First-principles data

amorphous-state AlF₃, reaction Al(CH3)3* → Al vacancy + Al(CH3)3(g) at a top Al atom (originally bonded to 5 F), 1.39 nm² cell
functional: ωB97M-V//r2SCAN+rVV10
remark: not checked against measurements; a state may be metastable; one site of one small amorphous model
etch product desorption energy: 2.22 eV

amorphous HfO₂ (6.7 F nm⁻²), reaction Hf(acac)3* + F* → Hf vacancy + HfF(acac)3(g) at a top Hf atom (originally bonded to 5 F and 1 O), 1.19 nm² cell
functional: r2SCAN+rVV10
remark: not checked against measurements; a state may be metastable; crowded by its periodic images; one patch of a glass that a learned potential made; the surface is metastable, as it has a lower form
etch product desorption energy: 4.63 eV